Calculated properties

Task: estimate the DFT (PBEsol) result for the (110) surface of Ti2NiAu (P4mm) (11.1 Å film).
Answer: theoretical energy gap 0.00 eV